First-principles data

[DFT-PBE] MoPt₂(001) surface (#71), 16.5 Å thick film: work function Φ = 5.38 eV
[DFT-r2SCAN] AgCuAl, (100) slab, around 8 angstroms thick, outermost silver swapped out for platinum: work function Φ = 4.50 eV
[DFT-r2SCAN] CrB-type CaSi (Cmcm), (001) surface, 3.9 Å film: work function Φ = 2.82 eV
[BLYP] HfWCo(110) surface (#69), 6.4 Å thick film: work function Φ = 3.50 eV
[revTPSS] HfZrO4, (010) film, about 7 Å thick ({100} on the underlying tetragonal axes), with S for the outermost O: work function Φ = 4.29 eV
[PBE+rVV10L] ZrCuSiP(100) surface (#129), 7.1 Å thick film: work function Φ = 4.74 eV
[DFT (LDA)] K2NiAs2 (Cmcm), (100) surface, 9.6 Å film: work function Φ = 3.16 eV
[PBE+rVV10L] WC-type MoN (P-6m2), (11-20) surface, 10.1 Å film: work function Φ = 4.39 eV; vs experiment: MoN (phase not stated): work function = 5.33 eV (capacitor top electrode material)
[DFT-PBEsol] HfSiC₂(112̄0) surface (#156), 4.9 Å thick film: work function Φ = 3.66 eV
[DFT-PBE] TaVSn₄S₂Se₁₀, 2D slab (remark: doubtful): work function Φ = 5.67 eV
[DFT-PBE] CoFe(101̄0) surface (#166), 5.0 Å thick film: work function Φ = 4.13 eV
[r2SCAN+rVV10] ScGe₂SbS₅ (#156), 2D slab, 2 monolayers (remark: doubtful): work function Φ = 6.72 eV